We ran GFN1-xTB (tight binding) on Al3InGa2P3As3 in Cm and found that its volume is 23 Å³/atom.
When a nanosheet of B2O3 in R-3c (1 layer thick) is calculated with HSE06@PBE, the computed smallest direct gap is 7.983 eV.